DFT results

Calculations on the gas-phase formation of CrO2(CH3O)Cl and HCl from CrO2Cl2 and CH3OH by protonolysis with PW6B95-D3(BJ)//ωB97X-D3(BJ) (remark: the same calculation in ωB97M-V missed its lab check on activation energies) yield an enthalpic barrier at 298 K from infinitely separated reactants along the singlet reaction path of 61.0 kJ/mol.
Calculations on the gas-phase abstraction Ta((CH3)3CN)(N(CH3)2)3 + CH3 → Ta(CH3C(CH2)(CH3)N)(N(CH3)2)3 + CH4 with PBE0-D3(BJ)//ωB97X-D3(BJ) (remark: the same calculation in ωB97M-V missed its lab check on activation energies) yield an enthalpic barrier at 298 K from infinitely separated reactants along the doublet reaction path of 39.2 kJ/mol.
Calculations on the exchange reaction GeH2Cl2(g) + BH3(g) → GeH3Cl(g) + BH2Cl(g) with PBE0-D3(BJ)//ωB97X-D3(BJ) (remark: not checked against measurements) yield an enthalpic barrier at 298 K from infinitely separated reactants along the singlet reaction path of 15.2 kJ/mol.
Calculations on the gas-phase ligand exchange Ni(CH2CHCH2)Cp + SiH(CH3)3 → NiHCp + Si(CH2CHCH2)(CH3)3 with PW6B95-D3(BJ)//ωB97X-D3(BJ) (remark: not checked against measurements) yield an enthalpy of activation at 298 K (triplet pathway, from separated reactants) of 113.3 kJ/mol.
With r²SCAN-D4//ωB97X-D3(BJ), we obtain for the gas-phase abstraction Zr(N(CH3)2)4 + H → Zr(CH3NCH2)(N(CH3)2)3 + H2 (remark: the same calculation in ωB97M-V missed its lab check on activation energies) an enthalpic barrier at 298 K from infinitely separated reactants along the doublet reaction path of -21.9 kJ/mol.
Calculations on the gas-phase abstraction reaction between Al(N(CH3)2)3 and NH2 producing Al(CH3NCH2)(N(CH3)2)2 plus NH3 with PW6B95-D3(BJ)//ωB97X-D3(BJ) (remark: the same calculation in ωB97M-V missed its lab check on activation energies; the saddle lies below the separated products) yield an enthalpic barrier at 298 K from infinitely separated reactants along the doublet reaction path of -112.2 kJ/mol.
Calculations on the gas-phase abstraction Hf(N(CH3)2)3Cp + CH3 → Hf(CH3NCH2)(N(CH3)2)2Cp + CH4 with r²SCAN-D4//ωB97X-D3(BJ) (remark: the same calculation in ωB97M-V missed its lab check on activation energies) yield an enthalpic barrier at 298 K from infinitely separated reactants along the doublet reaction path of 12.2 kJ/mol.
Calculations on the gas-phase oxidative addition IrH(PF3)3 + CH3CH2I → IrH(C2H5)I(PF3)3 with PBE0-D3(BJ)//ωB97X-D3(BJ) (remark: the same calculation in ωB97M-V missed its lab check on activation energies; backside and radical paths weren't searched) yield an enthalpic barrier at 298 K from infinitely separated reactants along the singlet reaction path of 58.1 kJ/mol.
With PBE0-D3(BJ)//ωB97X-D3(BJ), we obtain for the gas-phase reaction Ti(CH3CH(CH3)O)4 + Si2H6 → TiH(CH3CH(CH3)O)3 + CH3CH(CH3)OSiH2SiH3 (remark: not checked against measurements; the saddle lies below the separated products) an enthalpic barrier at 298 K from infinitely separated reactants along the singlet reaction path of 38.1 kJ/mol.
With PBE0-D3(BJ)//ωB97X-D3(BJ), we obtain for the gas-phase formation of Ta(CH3)2(PH2)Cl2 and CH4 from Ta(CH3)3Cl2 and PH3 by protonolysis (remark: the same calculation in ωB97M-V missed its lab check on activation energies) an enthalpic barrier at 298 K from infinitely separated reactants along the singlet reaction path of 76.9 kJ/mol.
With r²SCAN-D4//ωB97X-D3(BJ), we obtain for the vapor-phase conversion of Pt(CH3)2(CO)2 into PtH(CH3O)(CH3)2(CO)2 via CH3OH oxidative addition (remark: the same calculation in ωB97M-V missed its lab check on activation energies) an enthalpic barrier at 298 K from infinitely separated reactants along the singlet reaction path of 240.0 kJ/mol.
Calculations on the exchange reaction WBr5(g) + SiH2Cl2(g) → WHBr4(g) + SiHBrCl2(g) with PBE0-D3(BJ)//ωB97X-D3(BJ) (remark: not checked against measurements; strong spin-orbit coupling is left out) yield an enthalpic barrier at 298 K from infinitely separated reactants along the doublet reaction path of 39.6 kJ/mol.
With PW6B95-D3(BJ)//ωB97X-D3(BJ), we obtain for the gas-phase protolysis SiCl(CH3)(OCH3)2 + CH3OH → SiCl(OCH3)3 + CH4 (remark: the same calculation in ωB97M-V missed its lab check on activation energies) an enthalpic barrier at 298 K from infinitely separated reactants along the singlet reaction path of 152.2 kJ/mol.
Calculations on the vapor-phase conversion of IrCl3 into Ir(SiH2Cl)Cl4 via SiH2Cl2 oxidative addition with PW6B95-D3(BJ)//ωB97X-D3(BJ) (remark: the same calculation in ωB97M-V missed its lab check on activation energies; strong spin-orbit coupling is left out) yield an enthalpy of activation at 298 K (triplet pathway, from separated reactants) of -14.8 kJ/mol.
With ωB97M-V//ωB97X-D3(BJ), we obtain for the gas-phase abstraction WH2Cp2 + Br → WHCp2 + HBr (remark: this method missed its lab check on activation energies; the saddle lies below the separated products; strong spin-orbit coupling is left out) an enthalpic barrier at 298 K from infinitely separated reactants along the doublet reaction path of -80.5 kJ/mol.
Calculations on the gas-phase protolysis Ru(acac)3 + HI → Ru(acac)2I + Hacac (Hacac: acetylacetone (enol), acac: acetylacetonate) with PW6B95-D3(BJ)//ωB97X-D3(BJ) (remark: the same calculation in ωB97M-V missed its lab check on activation energies) yield an enthalpic barrier at 298 K from infinitely separated reactants along the doublet reaction path of 52.3 kJ/mol.